According to r2SCAN on HSE06 geometries, Cu on Zn's site next to a vacancy of O in wurtzite ZnO [P63mc] (charge +2, spin 1/2, about Cs symmetry, nucleus: Cu with 3 O at 1.85 to 1.89 Å, part of the defect and with the most spin) (remark: not checked against measurements) has a quadrupole coupling eQVzz/h of ⁶³Cu of 17.0 MHz.
At the PBEsol on HSE06 geometries level, a copper–boron defect pair (Cu_i–B_Si) in quartz (silicon dioxide) [P3221, #154] (charge +1, spin 1/2, about C1 symmetry, nucleus: Cu with 3 O at 1.84 to 2.00 Å and 1 B at 2.53 Å, part of the defect and with the most spin) (remark: not checked against measurements) shows a quadrupole coupling eQVzz/h of ⁶³Cu of 59.1 MHz.
At the r2SCAN on HSE06 geometries level, copper at the titanium position (CuTi) in rutile titania (charge -2, spin 1/2, about C2h symmetry, nucleus: Cu with 6 O at 1.97 to 2.10 Å, part of the defect and with the most spin) (remark: not checked against measurements) shows a quadrupole coupling eQVzz/h of ⁶³Cu of -110 MHz.
At the PBEsol on HSE06 geometries level, Cu on Hf's site in HfZrO4 [Pc] (polar orthorhombic phase, Hf and Zr in alternate (001) planes, charge +2, spin 3/2, about C1 symmetry, nucleus: Cu with 4 O at 1.80 to 1.87 Å, part of the defect, 2.78 Å from the atom with the most spin) (remark: not checked against measurements; a lower, rearranged state exists) shows a quadrupole coupling eQVzz/h of ⁶³Cu of 69.6 MHz.
According to DD-PBE0 on HSE06 geometries, copper at a substitutional site (CuSi) in diamond cubic silicon (charge -2, spin 1/2, about Cs symmetry, nucleus: Cu with 4 Si at 2.27 to 2.31 Å, part of the defect, 2.31 Å from the atom with the most spin) (remark: not checked against measurements) has a quadrupole coupling eQVzz/h of ⁶³Cu of -45.3 MHz.